Formula	Space group	System	Functional	Remark	Result
reactant complex of the gas-phase oxidative addition Rh(acac) + SiH2Cl2 → Rh(SiH2Cl)(acac)Cl	-	triplet; acac: acetylacetonate	r2SCAN-D4//ωB97X-D3(BJ)	not checked against measurements; a ground state's spin is unsure	enthalpy at 298 K relative to the separated reactants -160.0 kJ/mol
monoclinic HfO2	P21/c	interstitial Fe, charge -1, spin 1/2, about C1 symmetry, nucleus: O with 3 Hf at 2.05 to 2.15 Å, 2.77 Å from the atom with the most spin	r2SCAN on HSE06 geometries	-	quadrupole coupling eQVzz/h of ¹⁷O 0.93 MHz; net spin on the atom (in its Voronoi cell) 0.024 electrons